Calculated properties

CaRhBi₂ (P4/nmm, No. 129), (100) face, 9.0 Å thin film by HSE06 → computed band gap 0.00 eV
Pt2Pd7 (P-31m) by TM → density of states N(E) averaged over approximately E_F ± 0.2 eV 2.079 states/eV per atom
Ca2MgNi2 (C2/m), Zn substituting for Mg, 1 in 7 by HSEsol → density of states N(E) averaged over approximately E_F ± 0.4 eV 0.342 states/eV per atom
SrLaO4 (Cm), (010) surface, 6.1 Å film by BLYP → electron work function 3.69 eV
HfZrCl₄Br₄ (P2, No. 3) by r²SCAN+D3(BJ) → K_0 12 GPa
Zr₂TaMoC₄ (R3m, No. 160), (11-20) face, 6.4 Å thin film by PBEsol → E_surf 3.17 J/m²
1T-TiSe₂, Ge_{Ti} center, 1 in every 9 substituted by LDA (remark: doubtful: it includes the strain energy of another functional's geometry) → energy of substitution 3.49 eV
HfZrC (P3m1, No. 156), neutral Vac_{Hf} center, 27-atom simulation cell by HSE06 → density of states N(E) averaged over approximately E_F ± 0.4 eV 0.500 states/eV per atom
ScGaAl₂O₆ (P-3m1, No. 164), (10-10) face, 8.2 Å thin film by PBEsol → E_surf 1.24 J/m²
W₂Ru₂Cu₃Ni (Fmmm, No. 69) by PBEsol → ΔH_f 0.21 eV per atom
TaCo (P6₃/mmc, No. 194), (10-10) face, 8.6 Å thin film by r²SCAN → mean nearest-neighbour (NN) spacing 2.440 Å, separation of the film's two opposite outermost atomic planes 7.216 Å, smallest interatomic separation 2.133 Å
Zr₃SnN (Cmcm, No. 63), C_{N} center, 1 in every 6 substituted by PBEsol → energy of substitution 1.82 eV
LaSnSe (I4/mmm, No. 139), (100) face, 4.2 Å thin film by r²SCAN → computed band gap 0.00 eV
Ta (Im-3m, No. 229), (311) face, 5.4 Å thin film by vdW-DF2 → density of states N(E) averaged over approximately E_F ± 0.2 eV 1.483 states/eV per atom
Ti₃CrN₄ (Cmmm, No. 65) by r²SCAN → density of states N(E) averaged over approximately E_F ± 0.4 eV 0.460 states/eV per atom, DOS spin polarization near E_F 3.59 %, largest local spin magnetic moment μ_spin 2.484 μB
Cr₂RhN (R3m, No. 160), (11-20) face, 6.7 Å thin film by PBEsol (remark: doubtful) → electron work function 4.40 eV